Hg3BeSe4 [I-42m]; r2SCAN+rVV10; shear modulus 19 GPa; tensile modulus 50 GPa
Bi2S [P-3m1]; r2SCAN+rVV10; average volume per atom 29.9 Å3/atom
hexagonal NaBe6Sc4Si12O36 [P6/m, hexagonal], (20-21) surface plane; r²SCAN; work function φ 4.10 eV
Mn2O2(SeO3) [P-1]; r2SCAN+U+rVV10; average volume per atom 12.6 Å3/atom
rhombohedral Mg11Mn6Fe6O32 [R32, rhombohedral]; r2SCAN+U; theoretical density 4.12 g/cm³; energy above the lowest-energy combination of other phases 41 meV/atom
monoclinic CeMgZr3N6 [P21/m, monoclinic]; r²SCAN; formation energy per atom -1.69 eV atom⁻¹
rhombohedral Rb2Cu3O4 [R-3m, rhombohedral]; r2SCAN+U+rVV10; formation energy per atom -1.02 eV atom⁻¹
monoclinic Cu2O (copper(I) oxide) [C2/m, monoclinic], (601) surface plane; r2SCAN+U+rVV10 (remark: may be polar); γ_surf 1.11 J m-2
trigonal Ga9Ge2SiBiAs5 [P3m1, trigonal]; r²SCAN; average volume per atom 23.4 Å3/atom
KNdW2O8 [I-4]; r²SCAN (remark: 4f moments left out); net magnetization 0.00 μ_B/atom
cubic NaAg3HfTe4 [P-43m, cubic], (100) surface plane; r²SCAN (remark: may be polar); γ_surf 0.66 J m-2
monoclinic Mg7Mo8O30(O2) [C2, monoclinic]; r2SCAN+U; theoretical density 3.73 g/cm³; energy above the lowest-energy combination of other phases 47 meV/atom
BaCu2Ga [R-3m]; GGA-PBEsol; net magnetization 0.00 μ_B/atom
tetragonal Ti5Ag4 [P4/nmm, tetragonal], (110) surface plane; learned potential, on a structure that it relaxed and DFT didn't; ΔE_Cl* (MLFF energy and relaxation, not DFT-relaxed) -2.69 eV
monoclinic RaCu2ThS4 [Cm, monoclinic], (001) surface plane; r²SCAN; γ_surf 0.45 J m-2
orthorhombic Ca2GeO4 (calcium orthogermanate) [Pbam, orthorhombic]; HSE; formation energy per atom -2.50 eV atom⁻¹